compound  space group  functional  result
Al3 Ti8  C2/m  r²SCAN  bulk modulus 111 GPa
F5 Mn1 V1  C2/c  r2SCAN+U  net magnetic moment 1.00 μB/atom